(0001) Ba2Ca2Al15 surface (space group R-3m, rhombohedral), different surface termination; r²SCAN; γ_surf: 0.55 J m-2
(10-11) skutterudite Sn3Ir2Se3 surface; r2SCAN+rVV10 (remark: may be polar); γ_surf: 1.14 J m-2
(100) tetragonal Nb3Si surface; r²SCAN; γ_surf: 2.56 J m-2
ordered Sn0.875Ge0.125O2 (space group Immm, orthorhombic), Ga dopant on a Ge site; r2SCAN, against HSE06's band edges; acceptor ionization energy ΔE_A from the valence band edge: 0.83 eV; trap depth of the deepest defect level, relative to the nearest band edge: 0.83 eV
Sm3InS6 (space group Pnnm, orthorhombic); r²SCAN; bulk modulus: 83 GPa
wurtzite InP (space group P63mc), interstitial Cu; r²SCAN (remark: may include the filling of a band); Cu binding energy (one added atom): -1.97 eV
ZrSnO4 (space group Cmmm), (100) surface; HSE06, as a correction to r2SCAN+rVV10; ionisation energy calculated with HSE06: 8.55 eV; electron affinity χ of the lowest-energy surface calculated with HSE06: 4.62 eV
ScRhZn (space group I4mm); r²SCAN; shear modulus: 42 GPa; E: 114 GPa
RhSnS (space group Pbca, orthorhombic); r²SCAN; net magnetization: 0.00 Bohr magnetons per atom
W4Co2C (space group Fd-3m); r²SCAN; formation enthalpy: 0.00 eV/atom
MnGe (space group P4/mmm, tetragonal); r²SCAN; lowest formation energy of an A_B + B_A antisite defect pair: 0.83 eV
Ca7FePt24O48 (space group Cmmm, orthorhombic); HSE06; theoretical E_gap: 1.13 eV
Ba3AsP2 (space group P-62m); r2SCAN+rVV10; net magnetization: 0.00 Bohr magnetons per atom
ZrTi2 (space group P6/mmm, hexagonal); LDA; atomic volume: 18.0 Å³ per atom
Rb2PbO3 (space group Cmc21, orthorhombic); HSE06; theoretical minimum vertical gap between the valence and conduction bands: 2.81 eV; theoretical SOC-corrected band gap: 2.80 eV
Cd4ZnS5 (space group R3m); G0W0@r2SCAN (with r2SCAN's spin-orbit coupling added); theoretical lowest direct G₀W₀ quasiparticle gap including SOC: 2.43 eV; theoretical G0W0+SOC direct–fundamental gap difference: 0.00 eV
(001) CuThSe surface (space group P4/nmm, tetragonal); the study of adsorption in HSE06+D4 (starting from r2SCAN's structures); ΔE_ads of H (HSE06-D4): -0.51 eV
ScHf36Si17C18 (space group P-6m2, hexagonal); r²SCAN; atomic volume: 15.6 Å³ per atom
Sc2NiSi (space group P21/m, monoclinic); r²SCAN; mass per unit volume: 4.19 g/cc; energy above the convex hull of competing phases: 33 meV/atom; cohesive energy: 5.05 eV/atom; Fermi-level density of states: 0.19 per eV per atom
(010) CeNi surface (space group Cmcm, orthorhombic); r²SCAN (remark: on (010), with the saddle 0.70 eV below the gas); energy barrier for dissociating gaseous H2O on the surface (r²SCAN): 0.00 eV
Li13P4N10Br3 (space group Fm-3m, cubic); a calculation of effective masses (r2SCAN on HSE06's structure, without spin-orbit coupling); electron effective mass for density of states calculations: 0.74 m0; DOS effective mass m_d* for holes: 5.19 m0; avg. m_h*: 3.57 m0; minimum energy separation to the next conduction band for states near the CBM: 1.09 eV; smallest principal value of the conduction-band effective mass tensor: 0.77 m0; electron effective mass in the heaviest direction: 0.77 m0
Pd13Al2 (space group C2/m, monoclinic); r²SCAN; theoretical E_gap: 0.00 eV
NdAu2Al2 (space group P4/nmm, tetragonal); r²SCAN (remark: 4f levels left out); theoretical E_gap: 0.00 eV
(001) Ta5Ge3 surface (space group I4/mcm, tetragonal), slab: large; r²SCAN; OH adsorption energy (r2SCAN): -2.189 eV
Zr2RhAu3 (space group P4mm, tetragonal); r²SCAN; bulk modulus: 169 GPa
InGa2As3 (space group Cc, monoclinic); r2SCAN+rVV10; net magnetization: 0.00 Bohr magnetons per atom
(101) Li2SrMg10 surface (space group Fmmm, orthorhombic); r²SCAN; γ_surf: 0.68 J m-2
Li4Pd3Ga (space group R-3m, rhombohedral); r²SCAN; mass per unit volume: 6.42 g/cc; energy above the convex hull of competing phases: 0 meV/atom; cohesive energy: 3.18 eV/atom; Fermi-level density of states: 0.35 per eV per atom
Sr5Zn6As8 (space group C2/m, monoclinic); r²SCAN; atomic volume: 23.6 Å³ per atom
D019 Fe3Sn (space group P63/mmc), (10-10) surface; r²SCAN; workfunction: 4.52 eV
Hf3TaC4 (space group P4/mmm), (110) surface; r²SCAN (remark: on (110), with the saddle 0.49 eV below the gas); energy barrier for dissociating gaseous H2O on the surface (r²SCAN): 0.00 eV
Mg2Sn3O8 (space group P63mc); r²SCAN; bulk modulus: 132 GPa